Computed values

rev-vdW-DF2 gives a single Cl atom bound to the Si-terminated tetragonal WSi2(112) slab already carrying 14.5 F adatoms per nm² (cell cross-section 1.24 nm^2) (remark: the surface itself rearranges; the layer rearranges into a lower form than its reference; the layer has a lower arrangement that the search missed; may include a further rebuilding of the surface) a nearest surface Si distance from adsorbate Cl of 2.09 angstrom.